Computed values

1. Al2B2Ru3 (100) (Cmmm, #65), 6.0 Å film: r2SCAN meta-GGA average DOS within approximately ±0.2 eV of the Fermi level 0.407 states/eV per atom
2. AuSbSr2 (P4/mmm, #123): r2SCAN+SOC average DOS within approximately ±0.4 eV of the Fermi level 0.294 states/eV per atom
3. C2CuNa (110) (P4/mmm, #123), 7.9 Å film: DFT (PBEsol) γ_surf 0.19 J/m²
4. Cr3N2 (C2/m, #12), O incorporated on the N sublattice (site 2 of 3), 1 in 18: r2SCAN meta-GGA cell parameter a 13.47 Å, unit-cell edge length b 2.705 Å, c 7.483 Å, average bond length at the dopant site (6 nearest neighbors) 2.042 Å, change in cell volume per atom 0.266 %
5. Sc6P2As3Sb (C2/m), Ge substituting for P, 1 in 6: DFT-LDA average DOS within approximately ±0.4 eV of the Fermi level 0.220 states/eV per atom
6. CoSn2 (I4/mcm), Nb substituting for Sn, 6.25% Nb: TM average DOS within approximately ±0.4 eV of the Fermi level 0.570 states/eV per atom
7. Ni3RhSi2 (110) (Pmc2_1, #26), 9.6 Å film: WC E_vac − EF 4.50 eV
8. I3Ni (R-3, #148), two-dimensional crystal, 1 layer: r2SCAN+D3(BJ) cleaving energy 0.24 J/m²
9. Ca2Pt4Sn3Zn (P-4m2, #115), neutral native Zn interstitial, 30-atom cell, from the pure elements: r2SCAN meta-GGA formation energy E_f 1.07 eV
10. NiCu2Zn3 (P4/mmm), (110) surface, 3.7 Å film: MS1 E_vac − EF 4.32 eV
11. BBrCl4La4 (100) (C2/m, #12), 8.6 Å film: r2SCAN+SOC E_vac − EF 2.76 eV
12. Ag2GeHgS3Te (Cm, #8), Cl incorporated on the Te sublattice, 1 in 4: DFT (PBEsol) (remark: doubtful: it includes the strain energy of another functional's geometry) substitution energy -0.19 eV